At the r2SCAN on HSE06 geometries level, a S–vacancy defect pair (SN–VN) in wurtzite GaN [P6₃mc, No. 186] (charge +1, spin 1/2, about C1 symmetry, nucleus: Ga with 2 N at 1.95 Å, 1 S at 2.34 Å and 1 Ga at 2.62 Å, 3.16 Å from the atom with the most spin) shows a ⁶⁹Ga nuclear quadrupole coupling eQV_zz/h of 36.7 MHz and an integrated spin magnetization in the atom's Voronoi volume of 0.142 electrons.
At the PBEsol on HSE06 geometries level, a vanadium-on-Ga substitution in InGaZnO₄ [P2/m, No. 10] (Ga and Zn ordered in rows, charge 0, spin 1, about Cs symmetry, nucleus: Ga with 5 O at 1.87 to 2.17 Å, 3.32 Å from the atom with the most spin, mean of 2 alike) shows a ⁶⁹Ga nuclear quadrupole coupling eQV_zz/h of 8.13 MHz and an integrated spin magnetization in the atom's Voronoi volume of 0.003 electrons.